Compound & Space group & Method & Result \\
\hline
RuNiBi2O6 & P2_1/c & HSE06 hybrid DFT & sizes of the largest moments within atomic spheres (Ni) 1.70 μB; sizes of the largest moments within atomic spheres (Ru) 1.10 μB; sizes of the largest moments within atomic spheres (O) 0.13 μB \\
EuNa3F6 & R-3 & r2SCAN meta-GGA & electron density of states mass 27 m_e; effective density of conduction states at 300 K 3.5e+21 per cm³; distance to the next conduction band of its spin 4.43 eV; distance to the conduction bottom of the other spin 3.73 eV; hole density of states mass 31 m_e; effective density of valence states at 300 K 4.4e+21 per cm³ \\
Pd3SrSi2 & Imma & r2SCAN meta-GGA & electrons per atom (filled shells, Pd 4d) 9.4; band centre from the Fermi level (filled shells, Pd 4d) -3.94 eV; electrons per atom (filled shells, Si 3p) 3.0; band centre from the Fermi level (filled shells, Si 3p) -4.02 eV \\
P2SeO7 & Pa-3 & r2SCAN meta-GGA & field gradient Vzz (P) 4.84 ×10²¹ V/m²; field gradient's asymmetry (P) 0.00; field gradient Vzz (Se) 6.21 ×10²¹ V/m²; field gradient's asymmetry (Se) 0.00 \\
CrCaSi2O6 & Pbca & r2SCAN+U & quadrupole coupling size (Cr) 13.8 MHz; highest NQR line (Cr) 6.91 MHz \\
NbPuSr2O6 & C2/m & r2SCAN shifted to the HSE06 gap & refractive index at 589 nm (along b) 2.72; refractive index at 589 nm (nearly perpendicular to the ab plane) 2.69; refractive index at 589 nm (at 6° from a) 2.89 \\
GaIr3Sc2 & P6_3/mmc & r2SCAN meta-GGA & interband ε2 (3 eV) 18; interband ε2 (5 eV) 7.4 \\
MgLa2Ba & P4mm & r2SCAN meta-GGA & formation energy 0.01 eV per atom \\
In3Tl2CsBr6 & C2/m & r2SCAN+rVV10 & electrons per atom (filled shells, Cs 5p) 6.0; band centre from the valence band top (filled shells, Cs 5p) -7.61 eV; electrons per atom (filled shells, Tl 6s) 1.9; band centre from the valence band top (filled shells, Tl 6s) -4.14 eV; electrons per atom (filled shells, Tl 6p) 0.9; electrons per atom (filled shells, In 5s) 1.8 \\
Al5FeZr & P4/mmm & r2SCAN meta-GGA & interband ε2 (3 eV) 14; interband ε2 (5 eV) 14 \\
EuHfP2O8 & C2/m & r2SCAN meta-GGA & electrons per atom (filled shells, Eu 5d) 0.6; band centre from the valence band top (filled shells, Eu 5d) -7.19 eV; electrons per atom (filled shells, Eu 4f) 7.0; band centre from the valence band top (filled shells, Eu 4f) -0.08 eV; electrons per atom (filled shells, Hf 5d) 1.5; band centre from the valence band top (filled shells, Hf 5d) -8.15 eV \\
Ga3Cu2Zr & Cmmm & r2SCAN meta-GGA & nearest neighbours (Cu–Cu) 2.48 Å; nearest neighbours (Cu–Ga) 2.59 Å; nearest neighbours (Zr–Ga) 2.77 Å \\
AlGaSr2Te5 & Cmc2_1 & r2SCAN with spin–orbit coupling & r2SCAN gap with the coupling 0.72 eV \\
C15H13BrO5S & P-1 & r2SCAN+rVV10 & distance to the next valence band 0.38 eV \\
C6H6NO5P & Fdd2 & r2SCAN with spin–orbit coupling & r2SCAN gap with the coupling 3.56 eV \\
AgLaBa2 & P4mm & r2SCAN meta-GGA & field gradient Vzz (La) 8.62 ×10²¹ V/m²; field gradient's asymmetry (La) 0.00; quadrupole coupling size (La) 42.9 MHz; highest NQR line (La) 9.20 MHz; field gradient Vzz (Ag) -2.76 ×10²¹ V/m²; field gradient's asymmetry (Ag) 0.00 \\
Tl2Mn2SbSe6 & C2/m & r2SCAN+rVV10 & states at the Fermi level per eV per atom of its element (Tl 6s) 0.065; states at the Fermi level per eV per atom of its element (Tl 6p) 0.13; states at the Fermi level per eV per atom of its element (Mn 3d) 0.42; states at the Fermi level per eV per atom of its element (Sb 5s) 0.10; states at the Fermi level per eV per atom of its element (Sb 5p) 0.054; states at the Fermi level per eV per atom of its element (Se 4p) 0.43 \\
Pt2Pd3Sb & Cmmm & r2SCAN meta-GGA & electrons per atom (filled shells, Sb 5p) 3.0; band centre from the Fermi level (filled shells, Sb 5p) -5.24 eV \\
Cu2Ca2SbAs & P-6m2 & r2SCAN meta-GGA & volume 21.6 Å³ per atom \\
Al4Ca3Si2 & P-62m & r2SCAN meta-GGA & unscreened plasma energy of free electrons 3.93 eV; least unscreened plasma energy over polarisations 3.49 eV; lowest plasmon 14.06 eV; sunlight absorbed by an opaque piece 42 %; daylight through a 10 nm film 18 %; width of hyperbolic range 0.00 eV \\
AlZrSc2C & P4/mmm & r2SCAN meta-GGA & bulk modulus 118 GPa \\
PdRuNb & Cmcm & r2SCAN meta-GGA & interband ε2 (3 eV) 30; interband ε2 (5 eV) 11 \\
Zn17Ho2 & R-3m & r2SCAN meta-GGA & states at the Fermi level per eV per atom of its element (Ho 5d) 0.65; states at the Fermi level per eV per atom of its element (Zn 3d) 0.006 \\
Sn4Zn3PdBa2 & P-4m2 & r2SCAN meta-GGA & volume 25.3 Å³ per atom \\